| Formula | Space group | System | Method | Remark | Volume [Å³/atom] |
|---|---|---|---|---|---|
| MoSe2 | Pa-3 | - | MACE-MPA-0 (machine-learned potential) | - | 20 |
| Cu2FeH6 | Fm-3m | - | DFT-PBEsol | - | 6 |
| β-Ge3N4 | - | -1.2% (0001) biaxial strain | PET-OMat-S (machine-learned potential) | - | 12 |
| MnZnO2 | P-6m2 | - | DFT-PBEsol | not the ground state | 12 |
| TiSnS3Se | P3m1 | - | rVV10 | - | 23 |
| Mg2CdZnO4 | C2 | - | DFT-PBEsol | - | 10 |
| Ba2CaPb3O9 | P-3m1 | - | DFT-PBEsol | - | 15 |
| Pb2SbI | P3m1 | - | DFT-PBE | - | 43 |